ordered W0.25Mo1.75N3 in No. 8, compare: mixture | RPBE | volume in RPBE: 10.25 Å³ per atom | formation energy in RPBE: -0.198 eV per atom
strontium palladium hydride SrPdH in No. 63 | r2SCAN meta-GGA | density: 5.93 g/cm³ | cohesive energy: 3.28 eV/atom | states at Fermi level: 0.287 per eV per atom
Si: silicon with 1 B and 2 P added, and 2 Si removed, in charge state +1, structure 74b913 | Our DFT code (PBEsol) | energy from the start: -0.11 eV
equimolar monolayer of CN, fluorine and iodine on the silicon (111) surface under a strain of +1% | VASP (PBE) | grafting energy: -0.500 eV per site | ionisation potential: 6.53 eV | electron affinity: 6.02 eV
NbSn3 in Cmce | r2SCAN+rVV10 | formation energy: 0.02 eV per atom
ZrCu2Zn intermetallic in No. 225, (110) surface plane | DFT (PBE) | work function: 4.00 eV
CaGdPt2 in Fm-3m | r2SCAN meta-GGA | net magnetic moment: 1.81 μB per atom
K2NiF4-type Ba2SnO4, N on the O site | the study of a defect (r2SCAN, against HSE06's band edges) | defect's formation energy in mid-gap, under the growth that favours it: 2.53 eV
alpha-BaZn2As2 | HSE06 hybrid DFT | theoretical least direct gap: 0.78 eV
MoSi2-type Ti2Pd in I4/mmm, (103) surface | r2SCAN+rVV10 | work function: 4.28 eV
yttrium magnesium indium oxide Y10Mg11In12O44 in No. 2 | r2SCAN meta-GGA | formation energy: -2.78 eV per atom
SiB3CP3 in No. 156, (01-11) surface plane | r2SCAN meta-GGA (remark: may be polar) | surface energy: 2.19 J/m²
LiSiS in No. 164 | r2SCAN, with faces that a learned potential relaxed and DFT didn't | formation energy of a 5 nm particle, from slabs that a learned potential relaxed and DFT didn't: -0.815 eV per atom
calcium thorium silicide CaThSi3 in No. 63 | r2SCAN+rVV10 | volume: 21.5 Å³ per atom
GaP with 32% GaAs, doped with 10^19.3 cm⁻³ Be, grown at 1000 °C with anion share 0.5 and 10^−1 bar of hydrogen, annealed at 550 °C | Our DFT code (r2SCAN) (remark: in holes, at the solubility limit) | log10 of the doping limit per cm³: 20.48
silver magnesium vanadium oxide AgMgVO4 in No. 62 | r2SCANh | theoretical band gap: 3.57 eV
LaCo3 intermetallic in No. 12 | r2SCAN meta-GGA | theoretical band gap: 0.00 eV
FeSn2 intermetallic in No. 140 | r2SCAN meta-GGA | net magnetic moment: 0.00 μB per atom
orthorhombic GeS in Pnma | rev-vdW-DF2 | net magnetic moment: 0.00 μB per atom
Ca3IrO in Pm-3m | r2SCAN meta-GGA | theoretical band gap: 0.00 eV
GaCl in C2/m | r2SCAN+rVV10, averaged at 300 K | mean hole mass: 0.17 mₑ
+0.4%-strained In4As3P | VASP (HSE06, coarse mesh) | log10 of the direct electron Auger coefficient Cn: -28.44 cm⁶/s | log10 of the direct hole Auger coefficient Cp: -27.83 cm⁶/s | height of the lowest X or L valley: 1.07 eV
Heusler YPd2Bi | the learned potential PET-MAD (at r2SCAN's structures) | formation energy by a learned potential: -0.776 eV per atom | height by a learned potential above the mixture, or above the other try: 117 meV per atom | pressure by a learned potential at DFT's cell: 0.7 GPa
LaNiGa intermetallic in No. 62, (101) surface plane | RPBE (remark: on (101), nearest to Ni) | barrier to splitting gaseous N2 in RPBE: 0.41 eV | barrier to splitting adsorbed N2 in RPBE: 0.83 eV | transition-state energy for splitting N2 in RPBE: 0.41 eV | energy of N2's fragments side by side in RPBE: -1.14 eV
BeCN2 in No. 36, (110) surface plane | r2SCAN+rVV10 | ionization potential: 5.64 eV
silver zinc fluoride AgZnF5 in No. 2 | r2SCAN+rVV10 | net magnetic moment: 0.00 μB per atom
ZnTe containing 10^20 Li atoms/cm³, grown at 1000 °C and anion richness 0.98 (0 = anion-poor, 1 = anion-rich) | HSE (33% exact exchange) with Kumagai-Oba correction | acceptor level: 0.0447 eV
LaIr3Al2 intermetallic in No. 191 | DFT (PBE) | formation energy: -0.83 eV per atom
annealed Si (top layer: 32 nm, P 6×10²⁰/cm³, substrate: B 3×10¹⁷/cm³, anneal: 1220 °C, 0.005 s) | VASP (r2SCAN) with the Fermi model | drive-in: 13.8 nm | sheet resistance: 138 Ω/sq | slope at the junction: 1.07 nm/decade | active dopant at the surface: 30.6 10¹⁹ cm⁻³
ordered PdGa0.5Al0.5 in No. 4 | r2SCAN meta-GGA | formation energy: -0.79 eV per atom
nickel sulfide NiS2 in No. 15, (211) surface plane, spin polarization neglected | r2SCAN+rVV10 | surface energy: 0.77 J/m²
lithium zinc chloride Li2ZnCl4 in No. 65 | r2SCAN meta-GGA | electronic permittivity by r2SCAN: 3.01